First-principles data

GGA-PBEsol predicts that the Mo_2 cluster on NH2/H-terminated Si(100)-(2×1) (one NH2 and one H per dimer, all NH2 on the same side of the dimer row) (energetically lowest form found, including reactive binding to the surface) (remark: the same calculation in r2SCAN+rVV10 missed its lab check; may include a change of the surface itself; an atom lies within the surface; the lowest form lies wholly beneath the top layer; it reacts with the surface, and a lower structure may well be missing) has an energy gain per atom on clustering of isolated adatoms (positive if clustering is favorable) of 0.47 eV and an E_f/atom, referenced to the bulk metal of 1.87 eV. r2SCAN+rVV10 predicts that Ta_3 cluster on TiN(111) with F at 100% of the next-layer N sites (energetically lowest form found, including reactive binding to the surface) (remark: this method missed its lab check; it reacts with the surface, and a lower structure may well be missing; an idealized termination) has an energy gain per atom on clustering of isolated adatoms (positive if clustering is favorable) of 1.70 eV, an E_f/atom, referenced to the bulk metal of 2.54 eV and a binding energy per atom relative to free atoms (positive = bound) of 5.77 eV. rev-vdW-DF2 predicts that Au_4/TiO2(110) (rutile, clean surface) (most stable cluster geometry obtained, surface reaction not included) (remark: the same calculation in r2SCAN+rVV10 missed its lab check; depends on the slab's thickness) has an energy gain per atom on clustering of isolated adatoms (positive if clustering is favorable) of 1.44 eV, a single-atom removal energy, referenced to an isolated adatom on the surface of 1.92 eV, an E_f/atom, referenced to the bulk metal of 1.17 eV, a binding energy per atom relative to free atoms (positive = bound) of 2.20 eV and an energy to split into supported clusters of 2 and 2 atoms of 0.75 eV. r2SCAN+rVV10 gives supported Mg_5 cluster on bare β-phase Si3N4(0001) (most stable cluster geometry obtained, surface reaction not included) (remark: this method missed its lab check; the intact adatom is only metastable; the surface is metastable, as it has a lower form; the flat form isn't level) an energy gain per atom on clustering of isolated adatoms (positive if clustering is favorable) of -0.39 eV. r2SCAN+rVV10 predicts that a 5-atom Re cluster on α-cristobalite SiO2(101) with 4.9 single silanols per nm² (lowest form found, unreacted with the surface) (remark: this method missed its lab check; may include a change of the surface itself; rests on an intact structure that is metastable against reacting with the surface) has an energy gain per atom on clustering of isolated adatoms (positive if clustering is favorable) of 3.45 eV, a single-atom removal energy, referenced to an isolated adatom on the surface of 4.66 eV, an E_f/atom, referenced to the bulk metal of 4.08 eV, a binding energy per atom relative to free atoms (positive = bound) of 3.88 eV and an energy to split into supported clusters of 3 and 2 atoms of 6.21 eV. r2SCAN+rVV10 predicts that an adsorbed Fe 2-mer on O-modified W(110) (2×1 adlayer, θ = 1/2, threefold-coordinated sites) (energetically lowest form found, including reactive binding to the surface) (remark: this method missed its lab check; it reacts with the surface, and a lower structure may well be missing) has an energy gain per atom on clustering of isolated adatoms (positive if clustering is favorable) of 0.21 eV, an E_f/atom, referenced to the bulk metal of 1.15 eV and a binding energy per atom relative to free atoms (positive = bound) of 3.73 eV. r2SCAN+rVV10 predicts that a 3-atom Mn cluster on bare θ-TaN(0001), ending in Ta (lowest form found, unreacted with the surface) (remark: this method missed its lab check; the program warned about an electronic state; the slab's magnetism may be an artefact) has an energy gain per atom on clustering of isolated adatoms (positive if clustering is favorable) of 0.04 eV, a single-atom removal energy, referenced to an isolated adatom on the surface of 0.72 eV and a binding energy per atom relative to free atoms (positive = bound) of 3.65 eV. RPBE predicts that Mg_3 cluster adsorbed on Co(0001) (most stable cluster geometry obtained, surface reaction not included) (remark: the same calculation in r2SCAN+rVV10 missed its lab check) has an energy gain per atom on clustering of isolated adatoms (positive if clustering is favorable) of 0.04 eV, a single-atom removal energy, referenced to an isolated adatom on the surface of 0.10 eV, an E_f/atom, referenced to the bulk metal of -0.28 eV and a binding energy per atom relative to free atoms (positive = bound) of 1.61 eV. GGA-PBEsol predicts that Al4 cluster adsorbed on clean RuO2(110) (most stable cluster geometry obtained, surface reaction not included) (remark: the same calculation in r2SCAN+rVV10 missed its lab check; a larger cell may hold a lower, longer shape; rests on an intact structure that is metastable against reacting with the surface; the slab's magnetism may be an artefact) has an energy gain per atom on clustering of isolated adatoms (positive if clustering is favorable) of 0.27 eV, a single-atom removal energy, referenced to an isolated adatom on the surface of 0.38 eV, an E_f/atom, referenced to the bulk metal of -1.02 eV, a binding energy per atom relative to free atoms (positive = bound) of 4.83 eV and an energy to split into supported clusters of 2 and 2 atoms of -1.11 eV.